- CaNiAl2H (Pmn2_1, No. 31), non-spin-polarized: DFT (r2SCAN) ΔH_f -0.43 eV per atom
- HgTh2N2S2 (C2/m, No. 12): hybrid DFT (HSE06) calculated energy gap 2.37 eV
- MgFe(SO4)2 (C2/m, No. 12): r²SCAN+U net magnetization 0.33 μB per atom
- LaFe2AsF4 (C2): r²SCAN+U mass density 4.35 g/cc, decomposition energy (negative if stable) 205 meV atom⁻¹
- Mg3Be2Zr2N6 (R-3m, No. 166): DFT-PBEsol ΔH_f -1.31 eV per atom
- LiMnRuBr6 (P312): r²SCAN+U+rVV10 E_exf 12.6 meV/Å²
- MnTiO3-II: r²SCAN+U ΔH_f -2.80 eV per atom; vs expt.: MnTiO3 (R-3): formation enthalpy -1354 kJ/mol (298 K)
- Cr2VO6 (Cmcm, No. 63): r²SCAN+U ΔH_f -2.23 eV per atom
- PbLuAuSe3 (Cmcm, No. 63): rev-vdW-DF2 V/N 24.3 Å³/atom
- Er2NiGe6 (Amm2, No. 38): DFT (r2SCAN) mass density 8.17 g/cc, decomposition energy (negative if stable) 18 meV atom⁻¹, electronic DOS g(E_F) 0.22 per eV per atom
- EuNbO4 (I4_1/a, No. 88): hybrid DFT (HSE06) V/N 12.8 Å³/atom
- NaMnSnO4 (Pnma, No. 62): r²SCAN+U+rVV10 maximum local magnetic moment 3.36 μ_B, volume magnetization μ_0M 0.00 T, lowest energy among non-FM spin configurations, referenced to FM -35 meV per magnetic atom